{"compound": "Os adatom on Ni(111)", "method": "transition-state theory on r²SCAN+rVV10 with RPBE's prefactor", "remark": "this method missed its lab check on barriers; only a scale, as the barrier is under 3 kT", "hop frequency per pathway in the easiest direction at 100 °C [s⁻¹]": 1.1e+11, "hop frequency per pathway in the easiest direction at 250 °C [s⁻¹]": 2.5e+11, "hop frequency per pathway in the easiest direction at 400 °C [s⁻¹]": 3.9e+11}
{"compound": "the aqueous conversion of [Hg(C2H4NO2)2(H2O)2] (distorted octahedral, singlet, ligand bound by 2 amine N and 2 carboxyl O) to [Hg(C2H4NO2)2(H2O)] (seesaw, singlet, ligand bound by 2 amine N and 1 carboxyl O)", "system": "balanced by liquid water; ligand, in any protonation state: glycinate", "method": "ωB97M-V/SMD//B3LYP-D4 with no outer waters", "remark": "not checked against measurements", "standard Gibbs free energy change at 25 °C [kJ mol⁻¹]": 0.2}